DFT results

With DFT-r2SCAN, we obtain for W on In's site in ZnInGaO4 (space group R3m) (ordered model, charge +2, 1 unpaired electron) an on-site force constant of W (softest direction) of 20.8 eV/Å², an on-site force constant of W (intermediate direction) of 30.9 eV/Å² and an on-site force constant of W (stiffest direction) of 31.1 eV/Å².